## cubic IrGe in P213, No. 198
WC results
density of states within about 0.2 eV of the Fermi energy: 0.179 states/eV per atom

## tetragonal MgZr2Rh in P4mm, No. 99
LAK results
density of states within about 0.2 eV of the Fermi energy: 0.478 states/eV per atom
average band velocity magnitude at EF: 4.040 10⁵ m/s

## trigonal Sc3GeTe2 in P-3m1, No. 164
DFT (PBEsol) results
density of states within about 0.2 eV of the Fermi energy: 0.411 states/eV per atom
Hill shear modulus: 41.69 GPa
VRH-averaged elastic modulus E: 104.6 GPa
elastic constant C11: 126.8 GPa
elastic constant C12: 37.81 GPa
elastic constant C13: 51.38 GPa

## Zr3In2Al in P4/mmm
AM05 results
density of states within about 0.2 eV of the Fermi energy: 0.769 states/eV per atom

## orthorhombic Mo4Pt3Cu in Cmm2, No. 35, cell parameters taken from Mo4Pt3Ag
HSE06 hybrid DFT results
density of states within about 0.2 eV of the Fermi energy: 0.466 states/eV per atom

## tetragonal AuSn2 in I4/mcm, No. 140
DFT (PBEsol) results
density of states within about 0.2 eV of the Fermi energy: 0.404 states/eV per atom

## La4SnGe3 in Cm, -2% biaxial strain in the (010) plane
HSE06 hybrid DFT results
density of states within about 0.2 eV of the Fermi energy: 0.649 states/eV per atom
E_strain: 10.97 meV/atom
mean in-plane stress (negative in compression): -3.117 GPa

## monoclinic SrO4 in C2/c, No. 15
r2SCAN meta-GGA results
density of states within about 0.2 eV of the Fermi energy: 1.018 states/eV per atom

## monoclinic Ti2TaMoC4 in P2/m, No. 10
r2SCAN meta-GGA results
density of states within about 0.2 eV of the Fermi energy: 0.351 states/eV per atom

## Hf4ZnAlO2 in P-6m2
revTPSS results
density of states within about 0.2 eV of the Fermi energy: 0.740 states/eV per atom

## V8Pd in I4/mmm
DFT (PBEsol) results
density of states within about 0.2 eV of the Fermi energy: 1.032 states/eV per atom

## tetragonal V2Cr3 in I4/mmm, No. 139, under biaxial strain of -1% in the (110) plane
HSE06 hybrid DFT results
density of states within about 0.2 eV of the Fermi energy: 0.495 states/eV per atom
E_strain: 1.888 meV/atom
mean in-plane stress (negative in compression): -1.994 GPa

## hexagonal TiCoGe in P-62m, No. 189, uniaxial [11-20] strain of -3.6%, laterally clamped
r2SCAN meta-GGA results
density of states within about 0.2 eV of the Fermi energy: 0.595 states/eV per atom
spin polarization around the Fermi energy: 19.86 %
largest on-site spin moment: 0.591 Bohr magnetons
E_strain: 16.33 meV/atom
uniaxial normal stress (compression negative): -11.23 GPa

## Zr2S3Te in P3m1
r²SCAN+rVV10 results
density of states within about 0.2 eV of the Fermi energy: 0.210 states/eV per atom

## W3Ru in Pm-3m
MS0 results
density of states within about 0.2 eV of the Fermi energy: 0.898 states/eV per atom
average band velocity magnitude at EF: 6.190 10⁵ m/s

## rhombohedral InGa4P4Sb in R3m, No. 160
vdW-DF3-opt2 results
density of states within about 0.2 eV of the Fermi energy: 0.125 states/eV per atom

## tetragonal Nb4Mn in I4/m, No. 87
r²SCAN+rVV10 results
density of states within about 0.2 eV of the Fermi energy: 0.865 states/eV per atom

## tetragonal Ti4PtPd in P4/mmm, No. 123
mBEEF results
density of states within about 0.2 eV of the Fermi energy: 0.554 states/eV per atom

## WVS3Se in P3m1, +0.5% biaxial strain in the (0001) plane
DFT (PBEsol) results
density of states within about 0.2 eV of the Fermi energy: 0.338 states/eV per atom
spin polarization around the Fermi energy: -49.83 %
largest on-site spin moment: 0.909 Bohr magnetons

## orthorhombic Hf2PdSi2 in Immm, No. 71
mBEEF results
density of states within about 0.2 eV of the Fermi energy: 0.492 states/eV per atom

## Ba2YO4 in I4/mmm, on the lattice of Ba2InO4
AM05 results
density of states within about 0.2 eV of the Fermi energy: 1.157 states/eV per atom

## cubic MgYPt2 in Fm-3m, No. 225
TM results
density of states within about 0.2 eV of the Fermi energy: 0.492 states/eV per atom
average band velocity magnitude at EF: 7.546 10⁵ m/s

## tetragonal Ag5Y in P4/mmm, No. 123, cell parameters taken from Mg5Y
HSE06 hybrid DFT results
density of states within about 0.2 eV of the Fermi energy: 0.385 states/eV per atom

## tetragonal VRu2Si in P4/mmm, No. 123
r2SCAN meta-GGA results
density of states within about 0.2 eV of the Fermi energy: 0.669 states/eV per atom
average band velocity magnitude at EF: 3.778 10⁵ m/s
free-carrier plasma energy averaged over all directions: 5.056 eV
Drude plasma frequency for light polarized in the basal plane: 5.866 eV
c-axis Drude plasma frequency: 2.804 eV
mean ρ0 × λ over crystal directions: 9.424 10⁻¹⁶ Ω m²